MoPt₆In (P4/mmm, tetragonal) by r²SCAN → V/N 15.8 Å3/atom
YP₃O₉ (P2₁/m, monoclinic) by r2SCAN shifted to the HSE06 gap → energy at which direct absorption first reaches 1 per micrometre 8.42 eV, computed offset of the absorption onset above the band gap 0.63 eV, energy at which direct absorption first reaches 10 per micrometre 8.71 eV, α at 589 nm (direct transitions only) 0.00 per μm, photovoltaic efficiency limit of a 0.5 μm film from direct optical transitions 0.0 %